First-principles data

With r²SCAN molecular dynamics, we obtain for one impact of a neutral 25 eV Ar atom on chlorinated monoclinic HfO2(-111), with 2.3 terminal Cl and 6.9 bridging Cl per nm² (incident along the normal, aimed at a point 0.1 Å from the highest atom, which is Cl, on a line that passes 0.07 Å from Cl 2.1 Å above the top and 0.70 Å from Hf 0.2 Å below the top, slab at 0 K) (remark: one trajectory, not a mean) a greatest depth of the Ar (below the host's highest atom, negative above it) of -3.26 Å, a closest approach of the projectile to any Cl atom of 1.63 Å, a greatest recoil energy of any of the slab's O atoms of 0.93 eV, a greatest recoil energy of any of the slab's Hf atoms of 5.96 eV and a greatest recoil energy of any of the slab's Cl atoms of 13.34 eV.